Q: What does CCSD(T)//ωB97X-D3(BJ) give for the gas-phase dissociative ionization e⁻ + SiMe3I → SiMe3⁺ + I + 2 e⁻ (remark: not checked against measurements)?
A: The thermochemical threshold energy at 0 K is 9.73 eV.

Task: estimate the PBE0-D3(BJ)//ωB97X-D3(BJ) result for the IrBr2⁻ + Cl dissociation channel of electron attachment to an isolated IrClBr2 molecule (remark: not checked against measurements).
Answer: thermochemical threshold energy at 0 K -0.40 eV